1. HCl + Ge(OH)3(NHGeH3) reaction yielding GeH3(NH2) + GeCl(OH)3 in water, 1 M undissociated species in pure water, implicit solvent only: ωB97M-V/C-PCM//B3LYP-D4 (remark: checked against only a few measurements) ΔG of reaction (25 °C) -39.0 kJ mol⁻¹
2. HF + GeH2(SiH3)2 reaction yielding GeH2F(SiH3) + SiH4 in water, 1 M undissociated species in pure water, implicit solvent only: r²SCAN-D4/SMD//B3LYP-D4 (remark: checked against only a few measurements; the continuum hydrates HF too weakly) ΔG of reaction (25 °C) -30.0 kJ mol⁻¹
3. the aqueous reaction H2O + Sn(OH)3(OGa(OH)2(H2O)) → Ga(OH)3(H2O) + Sn(OH)4, undissociated molecules at 1 mol/L in pure water, no explicit solvent: PBE0-D3(BJ)/SMD//B3LYP-D4 (remark: checked against only a few measurements) ΔG of reaction (25 °C) 0.6 kJ mol⁻¹
4. HF + SiHCl(SiH3)2 reaction yielding HCl + SiHF(SiH3)2 in water, 1 M undissociated species in pure water, implicit solvent only: DLPNO-CCSD(T)/CBS//B3LYP-D4 plus ωB97M-V/SMD solvation (remark: checked against only a few measurements; the continuum hydrates HF too weakly) ΔG of reaction (25 °C) -13.3 kJ mol⁻¹
5. transformation of Nb(O)(OH)2(NHNb(O)(OH)2) into Nb(O)(OH)2(NH2) and Nb(O)(OH)3 by reaction with H2O under aqueous conditions, 1 M undissociated species in pure water, implicit solvent only: PBE0-D3(BJ)/SMD//B3LYP-D4 (remark: checked against only a few measurements) ΔG of reaction (25 °C) -59.4 kJ mol⁻¹
6. aqueous reaction CH3COOH + Ga(OH)2(OGa(OH)2(H2O))(H2O) → Ga(OH)2(OC(O)(CH3))(H2O) + Ga(OH)3(H2O), 1 M undissociated species in pure water, implicit solvent only: PBE0-D3(BJ)/SMD//B3LYP-D4 (remark: checked against only a few measurements) ΔG of reaction (25 °C) 24.6 kJ mol⁻¹
7. H2O2 + SiH(OH)(AsH2)(SiH3) reaction yielding H2O + Si(OH)2(AsH2)(SiH3) in water, 1 M undissociated species in pure water, implicit solvent only: r²SCAN-D4/SMD//B3LYP-D4 (remark: checked against only a few measurements) ΔG of reaction (25 °C) -432.2 kJ mol⁻¹
8. the aqueous reaction HF + Al(OH)2(NHAl(OH)2(H2O))(H2O) → Al(OH)2(NH2)(H2O) + AlF(OH)2(H2O), undissociated molecules at 1 mol/L in pure water, no explicit solvent: PBE0-D3(BJ)/SMD//B3LYP-D4 (remark: checked against only a few measurements; the continuum hydrates HF too weakly) ΔG of reaction (25 °C) -82.6 kJ mol⁻¹